Calculated properties

Q: What does PBEsol ΔSCF on r2SCAN+rVV10 geometries give for a surface N atom (bonded to H and Si, and to Si of the adsorbate; accepting an H bond from N, donating an H bond to N; 0.1 Å above the adsorbate-free surface's top heavy atom) beside the adsorbed product of the step N-H* + SiMe3(NMe2) → N-SiMe3* + HNMe2 on β-Si$_3$N$_4$(10$\bar{1}$0) slab terminated by 4.5 NH$_2$ and 4.5 NH per square nanometer of surface (areal coverage of 0.76 per square nanometer) (remark: its lab check passed, but had no case like this; the product may have lower forms)?
A: The N 1s XPS binding energy referred to the vacuum level of the surface before adsorption and calibrated to a single measured peak is 401.81 eV and the N 1s core-level shift with respect to the substrate line is 0.33 eV.

Task: estimate the HSE06 ΔSCF on r2SCAN+rVV10 geometries result for an N atom (in C7H19HfN2O; bonded to 2 C and Hf; one of 2 alike) of the adsorbed product of the step O-Hf(NEtMe)3* + MeOH → O-Hf(NEtMe)2(OMe)* + HNEtMe (earlier: Hf(NEtMe)4 binds at O-H and loses NEtMe as HNEtMe) on hydroxylated α-cristobalite SiO$_2$(101) (single silanols, 4.9 OH/nm²) (areal coverage of 0.61 per square nanometer) (remark: its lab check passed, but had no case like this; the product may have lower forms).
Answer: N 1s XPS binding energy referred to the vacuum level of the surface before adsorption and calibrated to a single measured peak 402.67 eV